Simulation summary

M'-ErTaO₄ / r2SCAN / formation energy -3.60 eV per atom
tetragonal NaGaTe₂ (space group I4/mcm) / r²SCAN+rVV10 / density 5.10 g/cm³ / energy above competing phases -3 meV/atom / cohesive energy 3.00 eV/atom
Hf3N (space group Cmmm) / r2SCAN / volume 17.3 Å³ per atom
monoclinic SrMn(SeO₃)₂ (space group P2₁/c) / r²SCAN+U / formation energy -1.80 eV per atom